Calculated properties

MoGeSi(110) slab (space group P4/mmm), t_film = 9.2 Å; TM (remark: doubtful: it includes the strain energy of another functional's geometry); surface energy γ 2.40 J/m²
MgScGa(001) slab (space group Pnma), t_film = 4.1 Å; r2SCAN; surface energy γ 1.28 J/m²